Simulation summary

hybrid DFT (HSE06) gives the (101̄0) surface of trigonal ScHf₂N₃ (P3̄m1) (13.7 Å thick layer) a mean density of states in a window of roughly ±0.2 eV centred on EF of 0.268 states/eV per atom.
DFT (PBEsol) predicts that the (11-20) surface of SrHfB2C2 (P-3m1) (5.9 Å film) has a mean density of states in a window of roughly ±0.2 eV centred on EF of 0.382 states/eV per atom.
DFT (r2SCAN) predicts that tetragonal RuCuAl₃ (I4mm) has a mean density of states in a window of roughly ±0.2 eV centred on EF of 0.232 states/eV per atom.
r2SCAN-L gives the (101̄1) surface of rhombohedral Ti₇Sn₄ (R3̄m) (14.3 Å thick layer) a mean density of states in a window of roughly ±0.2 eV centred on EF of 1.080 states/eV per atom.